Calculated properties

Within binary-encounter-Bethe (BEB) theory on G0W0 levels//ωB97X-D3(BJ), gaseous TaF4(OtBu) (name: (tert-butoxo)tetrafluorotantalum) (remark: not checked against measurements) is found to have a total ionization cross section at an incident electron energy of 200 eV of 17.6 Å², a total ionization cross section at an incident electron energy of 500 eV of 11.1 Å² and a total ionization cross section at an incident electron energy of 1000 eV of 6.89 Å².